First-principles data

When a Ta interstitial (Ta_i) in monoclinic hafnium dioxide (charge 0, spin 1/2, about C1 symmetry, nucleus: Hf with 7 O at 2.02 to 2.23 Å, 3.35 Å from the atom with the most spin) is calculated with r2SCAN on HSE06 geometries (remark: hardly checked against measurements for such a metal; the orbital term is left out, and may be large; the isotropic part lacks core polarization), the isotropic hyperfine coupling constant of ¹⁷⁷Hf is 7.76 MHz and the axial part (A∥ − A_iso)/2 of the ¹⁷⁷Hf hyperfine tensor is 0.20 MHz.